PET-OMat-S (machine-learned potential) run on ScAuSi (P-6m2), Ag(Au), 1 of 8 replaced finished: substitution energy = 0.9 eV
PBE run on InAl2P2As (P3m1), Te(As), 1 of 9 replaced (remark: doubtful: it includes the strain energy of another functional's geometry) finished: substitution energy = 1.0 eV
LDA run on Mo2S2SeTe (P3m1), As substituting for Se (site 1 of 2), 1 in 6 (remark: doubtful: it includes the strain energy of another functional's geometry) finished: substitution energy = 1.2 eV
PBEsol run on fcc nickel, Cd(Ni), 1 of 27 replaced finished: substitution energy = 0.9 eV
SevenNet-l3i5 (machine-learned potential) run on LiTiO2 (I41/amd), Hf(Ti), 1 of 8 replaced finished: substitution energy = -0.4 eV
LDA run on ZrWS4 (P-6m2), vanadium atom occupying a Zr lattice site, 1 of 4 replaced (remark: doubtful: it includes the strain energy of another functional's geometry) finished: substitution energy = 1.1 eV
SevenNet-0 (machine-learned potential) run on CoNi3Si8 (Pm-3m), Fe(Ni), 1 of 12 replaced finished: substitution energy = -0.3 eV
PET-OMat-S (machine-learned potential) run on Al2NP (P3m1), Hg substituting for Al (3-fold site), under -0.5% of biaxial strain in the (0001) plane (on the ordered crystal's own axes), 1 in 18 finished: substitution energy = 2.3 eV